DFT results

[ωB97M-V//r²SCAN+rVV10] defective α-AlF₃(01-12) surface with one AlF₃ added as an ad-unit, reaction Al(N2H4)2* + 3 F* → AlF3(N2H4)2(g) at the added Al atom (originally bonded to 5 F), 1.92 nm² slab cell (remark: not checked against measurements; a state may be metastable): desorption energy of the etch product = 4.48 eV
[ωB97M-V//r²SCAN+rVV10] amorphous GaF₃ (a-GaF₃), reaction Ga(NH3)2* + 3 F* → Ga vacancy + GaF3(NH3)2(g) at a top Ga atom (originally bonded to 5 F), 1.39 nm² slab cell (remark: not checked against measurements; one site of one small amorphous model): desorption energy of the etch product = 3.78 eV